Sn7S2Se2Te3 in R-3m, biaxially strained by +2.4% in the (0001) plane by r2SCAN meta-GGA => computed band gap 0.0 eV
σ-Ta2Al in P42/mnm, uniaxial strain ε = -0.5% along [100] by r2SCAN meta-GGA => volume 17 Å³/atom
Ni3Pt2Ga in Cmmm, keeping the Ni3Cu2Ga lattice by r2SCAN meta-GGA => density of states within about 0.2 eV of the Fermi level 0.769 states/eV per atom
MnPt2Pd8 in C2/m, spins ferromagnetic by GGA-PBEsol => longitudinal speed of sound in a polycrystal 4.721 km/s, transverse speed of sound in a polycrystal 2.245 km/s, elastic Debye temperature 308.1 K
Zr3Bi2As in Cmcm by GGA-PBEsol => bulk modulus 107 GPa
C14H4S12 in P-1, under 4 GPa pressure by r²SCAN+rVV10 => computed band gap 0.8 eV
CdCu2O3 in Pmmn, on the lattice of SrCu2O3 by GGA-PBEsol => computed band gap 0.0 eV
VSnO4 in I41md, parallel spins by HSE06 hybrid DFT => net magnetic moment 0.2 μB/atom
TaIrCu4 in F-43m by HSE06 hybrid DFT (remark: without LO-TO splitting) => highest zone-center phonon frequency 389 cm-1
Hf2VS2Se4 in P-3m1, uniaxial strain ε = -1.6% along [0001] by PBEsol+DMFT => computed band gap 0.0 eV
Ta6O in C2/m, under 9 GPa pressure by PET-MAD-S 1.6 (machine-learned potential) => volume 16 Å³/atom
ordered Cd0.75Hg0.25S0.5Te0.5 in Pm by LMBJ => mean electron effective mass 0.15 m_e
Ti2Nb2Ge3 in R-3m by GGA-PBEsol => volume 18 Å³/atom
ordered PbS0.2Te0.8 in R-3m, biaxially strained by +2.25% in the (11-20) plane by GFN1-xTB (tight binding) => volume 29 Å³/atom
FeNi6Ge in P4/mmm by GGA-PBEsol => volume 11 Å³/atom
Al7P4Sb3 in R3m by GGA-PBEsol => formation energy -0.3 eV/atom
Np2Pt2Tl in P4/mbm by DFT-LDA (remark: not the ground state) => density of states within about 0.2 eV of the Fermi level 3.363 states/eV per atom, spin polarisation near the Fermi level 81.09 %, largest spin moment on one atom 3.226 μB
Mg3VNi4 in R-3m, -2.4% uniaxial strain along [11-20], other dimensions held by GGA-PBEsol => density of states within about 0.2 eV of the Fermi level 0.795 states/eV per atom, energy relative to the unstrained cell 5.098 meV/atom, uniaxial stress, positive in tension -5.253 GPa
Co10CuRu in Cm by GGA-PBEsol => net magnetic moment 1.3 μB/atom
YCuS2 in P3m1 by GGA-PBEsol => bulk modulus 86 GPa
Ni2Mo3O8 in P63mc, uniaxial strain ε = +2% along [0001] by r2SCAN meta-GGA (remark: doubtful: a label or description may not fit the structure that was computed) => net magnetic moment 0.3 μB/atom
RhCo2Ni in Pmm2, biaxially strained by -0.75% in the (001) plane by PBEsol+DMFT => computed band gap 0.0 eV
Zr2NbMo3 in R-3m by HSE06 hybrid DFT => formation energy -0.1 eV/atom
Zn8SeTe7 in Pmm2 by HISS => volume 28 Å³/atom
ordered Hf0.5Zr0.5S2 in P-3m1 by r²SCAN+D3(BJ) (remark: doubtful) => hole mass (harmonic mean over directions) 0.791 m_e
CuGeNS in R3m by SCAN => volume 20 Å³/atom
Tl2SCl4Br2 in I4/mmm by DFT-LDA => mean electron effective mass 0.37 m_e
Au4Cu3Hg in I4/mmm, keeping the Au4Cu3Zn lattice by HSE06 hybrid DFT => density of states within about 0.2 eV of the Fermi level 0.238 states/eV per atom
CdPd2Ag in Fm-3m by HSE06 hybrid DFT => computed band gap 0.0 eV
KAuCdTe2 in P2/c by HSE06 hybrid DFT => computed band gap 2.4 eV
Pt8Sn in I4/mmm by PET-OMat-S (machine-learned potential) (remark: without LO-TO splitting) => highest zone-center phonon frequency 166 cm-1
BiS in P-3m1 by optB88-vdW => computed band gap 0.0 eV